Within DFT-r2SCAN, Ca2SeS (P4/mmm) is found to have an arithmetic mean of the Voigt and Reuss shear moduli of 37.76 GPa, a VRH Young's modulus of 92.03 GPa, an energy relative to the composition-weighted average of CaS and CaSe in their Fm$\bar{3}$m forms of 16.11 meV/atom, a Voigt-Reuss-Hill Poisson ratio ν$_{VRH}$ of 0.219, an isotropic aggregate V$_P$ of 5.716 km s⁻¹ and a transverse wave speed c$_T$ in a polycrystalline solid of 3.429 km s⁻¹.
CoPdNi (No. 156) was studied in PET-OMat-S (machine-learned potential), where its arithmetic mean of the Voigt and Reuss shear moduli equals 81.46 GPa, its VRH Young's modulus equals 212.7 GPa, its elastic tensor component C$_{11}$ equals 315.2 GPa, its elastic tensor component C$_{12}$ equals 132.5 GPa, its elastic tensor component C$_{13}$ equals 102.9 GPa and its elastic tensor component C$_{33}$ equals 333.8 GPa.
Within PET-MAD-S 1.6 (machine-learned potential), Sr$_2$Pd$_3$AuGe$_4$ (No. 21) is found to have an arithmetic mean of the Voigt and Reuss shear moduli of 30.73 GPa, a VRH Young's modulus of 81.48 GPa, a highest Gamma-point phonon wavenumber of the calculated cell of 191.3 1/cm, an energy relative to the composition-weighted average of SrPd$_2$Ge$_2$ and SrAu$_2$Ge$_2$ in their I4/mmm forms of -0.694 meV/atom, a Voigt-Reuss-Hill Poisson ratio ν$_{VRH}$ of 0.326 and an isotropic aggregate V$_P$ of 3.834 km s⁻¹.
Li$_2$TaNbO$_6$ (No. 38) was studied in MACE-MPA-0 (machine-learned potential), where its arithmetic mean of the Voigt and Reuss shear moduli equals 16.62 GPa, its VRH Young's modulus equals 45.86 GPa, its Voigt-Reuss-Hill Poisson ratio ν$_{VRH}$ equals 0.380, its isotropic aggregate V$_P$ equals 4.446 km s⁻¹, its transverse wave speed c$_T$ in a polycrystalline solid equals 1.958 km s⁻¹ and its Debye temperature from elastic constants equals 268.6 K.
Within PET-OMAD-S (machine-learned potential), AlIn$_5$P$_6$ (No. 157) is found to have an arithmetic mean of the Voigt and Reuss shear moduli of 31.08 GPa, a VRH Young's modulus of 80.76 GPa, a highest Gamma-point phonon wavenumber of the calculated cell of 403.7 1/cm and an energy relative to the composition-weighted average of InP and AlP in their P63mc forms of 2.469 meV/atom.
Within MACE-MPA-0 (machine-learned potential), BeGePAs (No. 160) is found to have an arithmetic mean of the Voigt and Reuss shear moduli of 39.68 GPa, a VRH Young's modulus of 103.1 GPa, an elastic tensor component C$_{11}$ of 136.1 GPa, an elastic tensor component C$_{12}$ of 55.69 GPa, an elastic tensor component C$_{13}$ of 53.78 GPa and an elastic tensor component C$_{33}$ of 172.6 GPa.
Within PET-MAD-S 1.6+D3(BJ) (machine-learned potential), In$_3$AlGa$_2$N$_6$ (No. 8) is found to have an arithmetic mean of the Voigt and Reuss shear moduli of 78.61 GPa, a VRH Young's modulus of 204.1 GPa, a highest Gamma-point phonon wavenumber of the calculated cell of 702.3 1/cm and an energy relative to the composition-weighted average of InGaN$_2$ and InAlN$_2$ in their Cm forms of 6.168 meV/atom.
Within DFT-PBEsol, Ac$_4$O$_4$BrCl$_3$ (No. 107) is found to have an arithmetic mean of the Voigt and Reuss shear moduli of 33.57 GPa, a VRH Young's modulus of 86.85 GPa, a highest Gamma-point phonon wavenumber of the calculated cell of 487.1 1/cm, an energy relative to the composition-weighted average of AcOCl and AcOBr in their P4/nmm forms of 5.152 meV/atom, a Voigt-Reuss-Hill Poisson ratio ν$_{VRH}$ of 0.294 and an isotropic aggregate V$_P$ of 3.902 km s⁻¹.